1. SrTaGe3 (P6_3/mmc, #194): r²SCAN absolute value of eQV_zz/h at the tantalum nucleus 1384 MHz, position of the highest-frequency peak in the tantalum NQR spectrum 297 MHz, principal component of the electric field gradient at the germanium site 4.78 ×10²¹ V/m², asymmetry parameter of the electric field gradient at Ge 0.67, absolute value of eQV_zz/h at the germanium nucleus 22.6 MHz, position of the highest-frequency peak in the germanium NQR spectrum 3.63 MHz
2. La2YGa4 (Immm): r²SCAN real dielectric function ε1(633 nm) 3.6, imaginary part of the relative permittivity at 633 nm 18
3. K3CuH4 (Pmmn, #59): r²SCAN (remark: elastically unstable) D_calc 2.23 g/cm³
4. ordered CaSe0.5S0.5 (R-3m, #166): r²SCAN ⟨V_Bader⟩(Ca) 13.6 Å3, ⟨V_Bader⟩(Se) 37.1 Å3, ⟨V_Bader⟩(S) 34.0 Å3
5. La3Ni3Sn (P6_3/m, #176): r²SCAN principal component of the electric field gradient at the lanthanum site -8.90 ×10²¹ V/m², asymmetry parameter of the electric field gradient at La 0.46, absolute value of eQV_zz/h at the lanthanum nucleus 44.3 MHz, position of the highest-frequency peak in the lanthanum NQR spectrum 9.29 MHz, principal component of the electric field gradient at the nickel site -2.89 ×10²¹ V/m², asymmetry parameter of the electric field gradient at Ni 0.68
6. Zr3NiAu2Al3 (P-62m, #189): r²SCAN ε″ (interband, 3 eV) 13, ε″ (interband, 5 eV) 8.2
7. CCl4 (P21/c): r²SCAN + SOC VB spin splitting 0.00 meV, k-linear spin-splitting coefficient of the valence band 0.00 eV Å, CB spin splitting 0.00 meV, CB spin-splitting coefficient α 0.00 eV Å
8. La2TeI2 (R-3m, #166): r²SCAN+rVV10 absorption cross section per unit volume of a small sphere in water from 400 to 700 nm 20 μm²/μm³, absorption cross section per unit volume of a small sphere in water from 700 to 1350 nm 18 μm²/μm³